DFT results

Q: What does diffusion Monte Carlo on cohesion (with LDA's fixed nodes, against r2SCAN) give for sodalite-type tetracalcium trialuminate?
A: The correction by diffusion Monte Carlo to the cohesive energy is -0.03 eV per atom.